First-principles data

formula, case, functional, remark, energy (enthalpy) relative to AcBbA BcCaB stacking [meV per unit cell], interlayer spacing d (between the facing atomic planes) [Å]
bilayer of α-In2Se3 (fourfold side down) on α-In2Se3 (fourfold side up) midway between AcBbA BcCaB and AcBbA CaAbC stacking, "P⊥ = 4 GPa, sites bottom → top, anions uppercase", optB86b-vdW, "not checked against measurements; a layer's own planes slip at some shifts, so it may keep its form only by symmetry; sensitive to the choice of valence shells", 66.61, 2.692